Calculations on beryllium aluminium silicate (Be3Al2Si6O18) (space group P6/mcc, #192) with BLYP yield a cell parameter a of 9.347 angstrom and a lattice parameter c of 9.295 angstrom. When Be3Al2Si6O18 (P6/mcc) is measured, a = 9.21, c = 9.17 Å (beryl, alkali-free natural beryl). Calculations on AlB2-type vanadium diboride with RPBE yield a cell parameter a of 3.012 angstrom and a lattice parameter c of 3.047 angstrom. Experimentally, it has a = 2.998 Å. With r²SCAN+D4, we obtain for perovskite rubidium trifluoromanganate a spin contribution to the Mn magnetic moment of 4.22 μ_B. Calculations on rock-salt europium monotelluride with PBE0 yield a cell parameter a of 6.634 angstrom. When it is measured, a = 6.6 Å (NaCl type, 298 K).